DFT results

We ran DFT (r2SCAN) on Rb2F13 (rubidium fluoride) (P-1) and found that its valence-band effective DOS at room temperature is 7.6e+20 per cm³, its valence-band separation Ev1 − Ev2 within the VBM spin channel is 0.00 eV and its energy offset to the valence-band maximum of the other spin channel is 0.06 eV.